- Sn3SiGe4 [Cm], -0.5% biaxial strain in the (001) plane: DFT-PBEsol E(ε) − E(0) 0.441 meV per atom, avg. in-plane stress (+ = tension) -0.537 GPa